At the DFT-PBEsol level, CaBi₂SnO₆ (R3) shows an elastic constant C33 of 110.4 GPa, an elastic constant C44 of 39.24 GPa, a Poisson's ratio (Hill average) of 0.340, a longitudinal speed of sound in a polycrystal of 4.240 km/s, a transverse speed of sound in a polycrystal of 2.087 km/s and an elastic Debye temperature of 285.2 K.
According to DFT-PBEsol, K₂CaCdP₂ (P-4m2) has an elastic constant C33 of 48.57 GPa, an elastic constant C44 of 12.32 GPa, a Poisson's ratio (Hill average) of 0.258, a longitudinal speed of sound in a polycrystal of 4.270 km/s, a transverse speed of sound in a polycrystal of 2.440 km/s and an elastic Debye temperature of 269.1 K.
At the DFT (LDA) level, MgBeSe2 (I-42d) shows an elastic constant C33 of 75.67 GPa, an elastic constant C44 of 40.72 GPa, a Poisson's ratio (Hill average) of 0.310, a longitudinal speed of sound in a polycrystal of 5.145 km/s, a transverse speed of sound in a polycrystal of 2.701 km/s and an elastic Debye temperature of 329.1 K.
According to DFT-PBEsol, Y₃As₂Bi (P-3m1) has an elastic constant C33 of 114.2 GPa, an elastic constant C44 of 62.33 GPa, a Poisson's ratio (Hill average) of 0.261, a longitudinal speed of sound in a polycrystal of 4.417 km/s, a transverse speed of sound in a polycrystal of 2.512 km/s and an elastic Debye temperature of 281.5 K.
According to DFT-HSE06, IrCo3Al4 (P4/mmm) has an elastic constant C33 of 404.0 GPa, an elastic constant C44 of 156.6 GPa, a Poisson's ratio (Hill average) of 0.222, a longitudinal speed of sound in a polycrystal of 6.987 km/s, a transverse speed of sound in a polycrystal of 4.177 km/s and an elastic Debye temperature of 606.1 K.
At the DFT-PBEsol level, SrMgSn3 (I-4m2) shows an elastic constant C33 of 68.66 GPa, an elastic constant C44 of 5.18 GPa, a Poisson's ratio (Hill average) of 0.413, a longitudinal speed of sound in a polycrystal of 3.056 km/s, a transverse speed of sound in a polycrystal of 1.174 km/s and an elastic Debye temperature of 129.2 K.
At the DFT-PBEsol level, chalcopyrite MgSiAs2 (I-42d) shows an elastic constant C33 of 67.96 GPa, an elastic constant C44 of 40.96 GPa, a Poisson's ratio (Hill average) of 0.311, a longitudinal speed of sound in a polycrystal of 5.238 km/s, a transverse speed of sound in a polycrystal of 2.742 km/s and an elastic Debye temperature of 319.3 K.
According to DFT-PBEsol, La₆MoO₁₂ (R-3) has an elastic constant C33 of 214.1 GPa, an elastic constant C44 of 53.96 GPa, a Poisson's ratio (Hill average) of 0.321, a longitudinal speed of sound in a polycrystal of 5.699 km/s, a transverse speed of sound in a polycrystal of 2.928 km/s and an elastic Debye temperature of 390.7 K.
According to DFT-PBEsol, Y2HfIn3 (P4/mmm) has an elastic constant C33 of 110.9 GPa, an elastic constant C44 of 62.97 GPa, a Drude plasma energy (mean over directions) of 4.054 eV, a Drude plasma energy (in the basal plane) of 4.528 eV, a Drude plasma energy (along c) of 2.880 eV and a resistivity times mean free path, ρλ (mean over directions) of 13.99 10⁻¹⁶ Ω m².
According to DFT-PBEsol, Cd₂CoSn (P6₃/mmc) has an elastic constant C33 of 148.7 GPa, an elastic constant C44 of 42.83 GPa, a Poisson's ratio (Hill average) of 0.322, a longitudinal speed of sound in a polycrystal of 4.094 km/s, a transverse speed of sound in a polycrystal of 2.098 km/s and an elastic Debye temperature of 265.5 K.
At the DFT-PBEsol level, NiCu3Mg2 (P-3m1) shows an elastic constant C33 of 216.1 GPa, an elastic constant C44 of 39.13 GPa, a Poisson's ratio (Hill average) of 0.349, a longitudinal speed of sound in a polycrystal of 4.798 km/s, a transverse speed of sound in a polycrystal of 2.311 km/s and an elastic Debye temperature of 324.6 K.
At the DFT-PBEsol level, Nb2W2MoC5 (P3m1) shows an elastic constant C33 of 856.8 GPa, an elastic constant C44 of 169.7 GPa, a Poisson's ratio (Hill average) of 0.263, a longitudinal speed of sound in a polycrystal of 7.415 km/s, a transverse speed of sound in a polycrystal of 4.203 km/s and an elastic Debye temperature of 632.5 K.